DFT results

[r2SCAN meta-GGA] TiCrCo (space group Imma): interband part of Im ε(ω) at a photon energy of 0.5 eV = 68, interband part of Im ε(ω) at a photon energy of 0.75 eV = 49, interband part of Im ε(ω) at a photon energy of 1 eV = 44, interband part of Im ε(ω) at a photon energy of 1.25 eV = 38, interband part of Im ε(ω) at a photon energy of 1.5 eV = 38, interband part of Im ε(ω) at a photon energy of 2 eV = 33
[r2SCAN meta-GGA] Ti2PtN (space group Cmcm): interband part of Im ε(ω) at a photon energy of 0.5 eV = 46, interband part of Im ε(ω) at a photon energy of 0.75 eV = 41, interband part of Im ε(ω) at a photon energy of 1 eV = 33, interband part of Im ε(ω) at a photon energy of 1.25 eV = 31, interband part of Im ε(ω) at a photon energy of 1.5 eV = 35, interband part of Im ε(ω) at a photon energy of 2 eV = 24